Crystal; Space group; Functional; Real part of the dielectric function at 633 nm; ε_2 at 633 nm
Y2Zn3Ge4; Cmce; r2SCAN; -1.4; 26
HfRhGe; P-62m; r2SCAN; 8.4; 18
Ba2Au4Sn3Bi; P-4m2; r2SCAN; -4.1; 14
Ca2InBi4; I4/mmm; r2SCAN+rVV10; -11; 9.7